Calculated properties

According to HISS, H interstitial in 3:1:2 (In:Al:Zn) amorphous In-Al-Zn oxide (154-atom supercell, sample 6, EF at the CBM, referenced to ½H2) (remark: a learned potential made the glass; not checked against measurements; includes a lasting rearrangement of the glass) has a formation energy at the most stable site (charge -1, as a hydroxyl beside two trapped electrons) of -0.34 eV.